Calculated properties

At the Stillinger-Weber (force field) level, ordered Hg0.6Zn0.4Se (Cm, monoclinic) (under uniaxial strain of +3% in the [100] direction) shows a cell volume per atom of 26.2 Å3/atom. According to r²SCAN+D4, C6H8B2O4 (P-1) (-1.2% biaxial strain in the (010) plane) (remark: doubtful) has a directionally averaged hole effective mass (harmonic mean) of 1.727 m_0. At the r²SCAN level, Ni2Pd2CoFe5 (P4/mmm, tetragonal) (biaxial ε∥ = -1%, (001) plane) shows a net magnetic moment μ of 1.91 μ_B/atom. According to GGA-PBEsol, Pb3MgS4 (C2/m, monoclinic) (biaxial ε∥ = +1%, (001) plane) has a cell volume per atom of 24.0 Å3/atom. At the GGA-PBEsol level, Ti4C3 (R-3m, rhombohedral) shows a cell volume per atom of 11.2 Å3/atom. According to GGA-PBEsol, VLi3SSe3 (R3m, rhombohedral) has a cell volume per atom of 27.6 Å3/atom. According to rVV10, Pb4Cd2I11Br (Pm, monoclinic) (at the lattice parameters of Sr2Pb4I11Br) has a bulk modulus K of 11 GPa. According to r²SCAN, Sn8AuCu (C222, orthorhombic) has a lattice parameter along the a axis of 6.409 Å, a length of lattice vector b of 12.00 Å, a lattice parameter c of 6.435 Å, a ρ of 8.124 g/cm³ and a mean nearest-neighbor separation of 2.796 Å. According to GFN1-xTB (tight binding), Al4NPAs2 (P-4m2) has an elastic tensor component C44 of 30.93 GPa, a Poisson's ratio νH in the Hill approximation of 0.317, a Vickers hardness (empirical model) of 4.344 GPa, a longitudinal sound velocity vl (polycrystalline) of 5.653 km s⁻¹, a vt (polycrystal) of 2.927 km s⁻¹ and a θD^el of 367.4 K. According to GGA-PBEsol, Si2C3 (C2/m, monoclinic) has a directionally averaged hole effective mass (harmonic mean) of 0.412 m_0. According to MS-B86bl, Ga3Al3Mg2Fe (P-62m, hexagonal) has a mean density of states in a window of roughly ±0.2 eV centred on EF of 0.531 states/eV per atom. According to HSE06+D3, C6H18N8O6S2 (P-1, triclinic) (ε_biax = -3.6% in the (001) plane, all other strains zero) has a mean nearest-neighbor separation of 1.107 Å, a minimum first-shell coordination distance d_min of N of 1.010 Å and a largest N–ligand distance in the first coordination shell of 1.021 Å. At the MACE-MPA-0+D3(BJ) (machine-learned potential) level, ZnHgSeTe (Cc, monoclinic) shows a cell volume per atom of 28.6 Å3/atom. At the DD-r²SCANH level, AsSeI (C2/m, monoclinic) shows a computed minimum direct band gap of 1.657 eV. At the HSE level, Sc6SeTe8 (P3m1) (-1% biaxial strain in the (0001) plane) shows a computed minimum direct band gap of 1.758 eV. According to SevenNet-0 (machine-learned potential), CuNiY (Pmma, orthorhombic) (remark: doubtful: it relaxed to a cell whose proportions differ from the given one's by over 8%) has a ΔEf of -0.34 eV per atom.